First-principles data

1. SrPdSnGe₂ in I4mm: r2SCAN n(Ge 4s) per atom summed over filled states 1.6, EF-referenced center of mass of the occupied Ge 4s partial DOS -8.23 eV, n(Ge 4p) per atom summed over filled states 2.9, EF-referenced center of mass of the occupied Ge 4p partial DOS -3.08 eV
2. ordered BaTe₀.₇₅Se₀.₂₅ in Cmmm: r2SCAN+rVV10 modulus of rigidity 19.7 GPa, Young's modulus E 49.5 GPa, Poisson's ratio ν 0.26, mass per unit volume 5.07 g/cm3, incompressibility K 34.1 GPa, A^U 1.4
3. YVSeS₃ in P1̄: HSE06 calculated minimum vertical gap between the valence and conduction bands 1.93 eV, calculated band gap in the presence of spin-orbit coupling 1.83 eV
4. Th4P3S in R-3m: r2SCAN heat of formation -1.8 eV/atom
5. ZnInRhO₄ in Imma: r2SCAN heat of formation -1.4 eV/atom
6. Ba₈AgO₂ in C2/c: r2SCAN+rVV10 heat of formation -1.0 eV/atom
7. BiSe₂ in C2/m: r2SCAN shifted to the HSE06 gap + SOC refractive index nb at 589 nm 4.50, principal refractive index at 589 nm (62° from a) 4.37, principal index of refraction at λ = 589 nm with vibration direction 24° from c 4.82
8. Tl6SnBr8 in R-3: r2SCAN+rVV10 energy above the convex hull 35 meV per atom, atomisation energy per atom 2.87 eV/atom, mass per unit volume 6.31 g/cm3, formation energy with SOC -0.832 eV/atom
9. InZr₄S₈ in R3̄m: r2SCAN+rVV10 EFG Vzz (In) -2.97 ×10²¹ V/m², quadrupole asymmetry parameter for indium 0.00, absolute value of eQV_zz/h at the indium nucleus 55.4 MHz, highest-frequency In NQR line 9.23 MHz
10. Ta₄Ni₃S₁₆ in C2/m: HSE06 calculated Eg 0.0 eV
11. ScAsS in Pnma: r2SCAN r²SCAN bandgap excluding SOC 0.19 eV
12. KTl2SbBr6 in R3: r2SCAN+rVV10 shifted to the HSE06 gap long-wavelength refractive index 2.09, high-frequency dielectric constant ε∞ 4.37, index of refraction n for 589 nm light 2.20, static electronic birefringence 0.039, Δn at 589 nm 0.041, Abbe number (νd) 12
13. TiNbPd4 in Pmmm: r2SCAN Im ε_inter at ħω = 0.5 eV 46, Im ε_inter at ħω = 0.75 eV 36, Im ε_inter at ħω = 1 eV 30, Im ε_inter at ħω = 1.25 eV 25, Im ε_inter at ħω = 1.5 eV 19, Im ε_inter at ħω = 2 eV 21
14. HfZn₂Al₃ in Cmmm: r2SCAN V/N 16 Å^3/atom
15. CsLiNpSe₃ in Cmcm: r2SCAN+rVV10 n-type DOS effective mass 4.6 m0, effective conduction band density of states (300 K) 2.5e+20 cm⁻³, energy of the next same-spin conduction band above the lowest conduction band 0.04 eV, exchange splitting between the conduction band minima of the two spin channels 0.95 eV, mh 2.7 m0, hole DOS mass mdh 3.4 m0
16. Nb₄GeC₂S in P6̄m2: r2SCAN unscreened Drude plasma frequency ħω_p 4.74 eV, smallest eigenvalue of the unscreened plasma frequency tensor 4.63 eV, lowest-energy plasmon 21.71 eV, −ε′/ε″ (633 nm) 0.24, fraction of incident sunlight absorbed by an opaque specimen 39 %, VLT (10 nm film) 25 %
17. NbVAl in Imma: r2SCAN resistivity–mean free path product along the worst axis 20.7 ×10⁻¹⁶ Ω m²
18. Rb₂LiPuBr₅ in Cmc2₁: r2SCAN+rVV10 V/N 33 Å^3/atom
19. BaBr₂·2H₂O in C2/c: r2SCAN CBM effective mass 0.36 m0
20. NbI₅ in P2₁/c: r2SCAN+rVV10 energy above the convex hull 13 meV per atom, atomisation energy per atom 2.85 eV/atom, mass per unit volume 5.32 g/cm3, formation energy with SOC -0.506 eV/atom [expt.: density 5.32 g/cm³ (monoclinic, 298 K); NbI5 (phase not stated): formation enthalpy -268.6 kJ/mol, or -0.464 eV/atom (298 K)]
21. FeRh₄Ir₄ in I4/mmm: r2SCAN real part of the dielectric constant at a wavelength of 633 nm -31, Im(ε) at 633 nm 40
22. LaNiGa in P2₁/c: r2SCAN dNN(Ni–Ga) 2.37 Å, dNN(La–Ni) 2.71 Å
23. AgMnO3 in Im-3: HSE06 largest absolute integrated magnetization in any Mn atomic sphere 3.17 μB
24. Ba₄SbPCl₂ in P2/m: r2SCAN+rVV10 electron mass in a direction 4° away from the perpendicular to the b–c plane 0.45 m0, electron effective mass along [010] 0.47 m0, effective mass of electrons at an angle of 4° to the crystallographic c axis 0.51 m0